compound, symmetry, method, remark, energy relative to the composition-weighted average of Cu3Ga and Au3Ga in their Pm-3m forms [meV atom⁻¹]
Cu5AuGa2, I4/mmm, PBEsol, doubtful: the cell and its end members may not have kept one structure, 10.67